Simulation summary

beta-gallium oxide, substitutional Ta impurity at the Ga site, charge +1, spin 1/2, on the Ga site with 6 O at a mean 2.00 Å, about Cs symmetry, nucleus: Ga with 4 O at 1.83 to 1.85 Å, 3.34 Å from the atom with the most spin, mean of 2 alike by r²SCAN on HSE06 geometries (remark: sensitive to the k-mesh; rough, as it's sensitive to the k-mesh; the isotropic part lacks core polarization; in a test radical the isotropic part was over 25% off the all-electron value) => isotropic hyperfine parameter a(⁶⁹Ga) 41.4 MHz, Ga-69 dipolar hyperfine constant A<sub>dip</sub> (A∥ = A<sub>iso</sub> + 2A_dip) 1.85 MHz
4H-SiC (P63mc), Sc on Si's site next to Sc on Si's site, on the quasi-cubic site of Si and the quasi-cubic site of Si, net spin 0 μB at charge 0 and 1 μB at charge -1, in a metastable form at charge -1 by DD-r²SCAN (remark: the spin is unsure; may be a broken-symmetry spin state; such values missed their lab check) => E<sub>rel</sub> (q = 0, from the q = -1 geometry) 0.37 eV, Huang–Rhys factor on the q = 0 potential energy surface, starting from the q = -1 structure 6.6, energy of the effective phonon mode at charge 0, 1D configuration coordinate for the 0/-1 transition 48 meV, E<sub>rel</sub> (q = -1, from the q = 0 geometry) 0.46 eV, Huang–Rhys factor on the q = -1 potential energy surface, starting from the q = 0 structure 8.0, energy of the effective phonon mode at charge -1, 1D configuration coordinate for the 0/-1 transition 51 meV
a shorted capacitor of polar (Pca21) Hf0.5Zr0.5O2 (001) between Ta-ended TaN(111) electrodes, 8 cation planes thick, ordered alloy, rock-salt TaN strained to fit the film, abrupt single-domain model, polarization counted from cubic fluorite, with 1/2 O removed and 1/2 F added for each outermost cation at its top interface, polarized away from the top interface, planes counted from the interface that the polarization points away from by r²SCAN+rVV10 (remark: not checked against measurements) => mean cation Bader charge q<sub>Bader</sub> in cation plane 7 2.66 e, mean cation Bader charge q<sub>Bader</sub> in cation plane 8 2.15 e
freestanding 1L h-BN, one impact of a neutral 25 eV Ar atom, incident along the normal, aimed at a point 0.1 Å from the middle of the widest gap between the top atoms, on a line that passes 1.35 Å from N at the top and 1.38 Å from B at the top, slab at 0 K, depths below the host's highest atom, negative above it by r²SCAN molecular dynamics (remark: one trajectory, not a mean) => slab kinetic energy at 1.2 fs 0.00 eV, slab kinetic energy at 7.1 fs 0.00 eV, slab kinetic energy at 13 fs 0.05 eV, slab kinetic energy at 20.6 fs 1.84 eV, slab kinetic energy at 22 fs 2.76 eV, slab kinetic energy at 49.1 fs 11.20 eV
pristine am-Al<sub>2</sub>O<sub>3</sub> surface, C atom (bonded to 3 H and C) of intact adsorbed acetic acid, coverage 0.90 per nm² by HSE06 ΔSCF on r²SCAN+rVV10 geometries (remark: not checked against measurements; one small patch, and a learned potential made the glass; at best metastable, as a reacted form is lower) => C 1s CLS vs. the C site with 3 H and one C as bonded neighbors in gas-phase AcOH 0.40 eV
B on the Si site at the tetragonal MoSi<sub>2</sub>(110)/N-terminated wurtzite AlN(000-1) coincidence interface, one solute atom per 0.71 nm², matched at 4:9 surface cells, rotated by 0.1°, AlN strained by -2.8% and -3.1% by RPBE (remark: not checked against measurements; an idealized interface, with no sites tried inside the AlN) => energy change on moving the solute from a substitutional site in bulk MoSi<sub>2</sub> to the most stable segregation site -0.68 eV
FeSi-type RuSi (P213), interstitial Mn by r²SCAN with HSE06 band edges (remark: a lower state may be missing; a further charge may be stable; this method missed its lab check) => lowest charge state that is stable -1 e
Si<sub>2</sub>N<sub>2</sub>O (disilicon dinitride oxide) (Cmc2<sub>1</sub>, no. 36), substitutional vanadium impurity at the Si site, charge +1, atom: Si with 1 O at 1.61 Å and 3 N at 1.71 to 1.76 Å, 3.0 Å from the defect by PBEsol ΔSCF on r²SCAN geometries (remark: such values missed their lab check; the frozen core may make Si's shifts 10 to 20% too large) => Si 2p binding energy shift with respect to the pristine bulk 0.75 eV
oxygen atom adsorbed on the Si termination of ZrSi<sub>2</sub>(021), axes c < a < b, the most weakly bound atom of an adsorbed layer of 4.9 O atoms/nm² (3 per cell), with the others left on the surface, most stable site by rev-vdW-DF2 => largest atomic displacement in the host lattice caused by all the cell's oxygen atoms together 0.35 Å, total strain energy of the substrate in the simulation cell, arising from all its O atoms 0.97 eV
the second intermediate in the aqueous cleavage of the Si-O bond of Si(CH3)F2-OSiH3 (a cluster model of a low-k organosilicate) by H3PO4, 3 further explicit waters, etchant at 1 mol/L, associative path; at this point: adduct by B3LYP-D4/C-PCM => Si–O_LG distance (LG: leaving group) 2.028 Å
one Zr atom on defect-free freestanding single-layer InSe, where it lands, in a periodic sheet of 64 atoms by r²SCAN+rVV10 (remark: the spin state depends on the k-mesh) => HOMO energy relative to the vacuum level on the atom's side -4.01 eV, energy of the lowest unoccupied state referenced to the atom-side vacuum level -3.89 eV
reaction Ru(cymene)(chd)* + O* → Ru(cymene)* + cyclo[CH(O)CH2CH2CHCHCH]* on Ru(10-15) precovered with 5.9 O per nm², 1.69 nm² cell, chd: 1,3-cyclohexadiene, cymene: p-cymene by RPBE//rev-vdW-DF2 (remark: the layer rearranges into a higher form than its reference, and a lower one may exist; an adsorbate's ring lies on the surface, and has nearly left its metal; an adsorbed state may be short-lived; it may split as it lands; the barrier may be far too high, as the path may not begin at the reactant's lowest pose; the search may have missed a lower arrangement of the layer; a lower path, on which other bonds change too, may exist; an earlier saddle may be higher) => E<sub>act</sub> vs. separately adsorbed reactants 0.84 eV